Calculated properties

diamond-cubic Ge in Fd-3m, vacancy of Ge next to interstitial F, at the measured lattice, charge 0, spin 1/2, about Cs symmetry, nucleus: Ge with 4 Ge at 2.43 to 2.45 Å, 2.43 Å from the atom with the most spin by HSE06 (remark: sensitive to the k-mesh) => net spin on the atom (in its Voronoi cell) 0.056 electrons, net s spin on the atom (in its PAW sphere) 0.003 electrons, net p spin on the atom (in its PAW sphere) 0.019 electrons, net d spin on the atom (in its PAW sphere) 0.004 electrons
Si2N2O in Cmc21, Al on Si's site next to B on Si's site, charge 0, spin 1, about C1 symmetry, nucleus: Si with 1 O at 1.60 Å and 3 N at 1.70 to 1.81 Å, 4.29 Å from the atom with the most spin by DD-PBE0 on HSE06 geometries => net spin on the atom (in its Voronoi cell) -0.002 electrons
zinc-blende GaP in F-43m, Ge on P's site, charge 0, spin 1/2, about C1 symmetry, nucleus: P with 4 Ga at 2.35 to 2.37 Å, 3.91 Å from the atom with the most spin by DD-PBE0 on HSE06 geometries (remark: sensitive to the k-mesh) => net spin on the atom (in its Voronoi cell) 0.046 electrons
hafnium(IV) silicate in I4_1/amd, copper atom occupying a hafnium lattice site, charge 0, spin 3/2, about Cs symmetry, nucleus: Cu with 6 O at 1.98 to 2.18 Å, part of the defect and with the most spin by r2SCAN on HSE06 geometries (remark: a lower, rearranged state exists; the ground state is unsure) => net spin on the atom (in its Voronoi cell) 1.028 electrons
rutile tin(IV) oxide in P4_2/mnm, cadmium atom occupying a tin lattice site, charge 0, spin 1, about D2h symmetry, nucleus: Sn with 6 O at 2.04 to 2.07 Å, 2.04 Å from the atom with the most spin, mean of 2 alike by PBEsol on HSE06 geometries => net spin on the atom (in its Voronoi cell) -0.001 electrons
4H-carborundum in P6_3mc, vanadium atom occupying a silicon lattice site complexed with a sulfur atom occupying a carbon lattice site, 4H polytype, charge +2, spin 1/2, on the quasi-cubic site of C and the quasi-cubic site of Si, about Cs symmetry, nucleus: Si with 4 C at 1.86 to 1.93 Å, 2.67 Å from the atom with the most spin, mean of 2 alike by HSE06 => net spin on the atom (in its Voronoi cell) 0.012 electrons, net s spin on the atom (in its PAW sphere) 0.003 electrons, net p spin on the atom (in its PAW sphere) 0.001 electrons, net d spin on the atom (in its PAW sphere) 0.005 electrons
hafnium zirconate in Pc, titanium–scandium defect pair (Ti_Hf–Sc_Hf), polar orthorhombic phase, Hf and Zr in alternate (001) planes, charge 0, spin 1/2, about C1 symmetry, nucleus: Zr with 7 O at 2.02 to 2.29 Å, 2.28 Å from the atom with the most spin by PBEsol on HSE06 geometries (remark: a lower, rearranged state exists) => net spin on the atom (in its Voronoi cell) -0.007 electrons
monoclinic hafnium(IV) oxide in P2_1/c, bismuth atom occupying a hafnium lattice site, charge 0, spin 1/2, about C1 symmetry, nucleus: Bi with 7 O at 2.12 to 2.41 Å, part of the defect and with the most spin by r2SCAN on HSE06 geometries (remark: this charge is never the stable one) => net spin on the atom (in its Voronoi cell) 0.225 electrons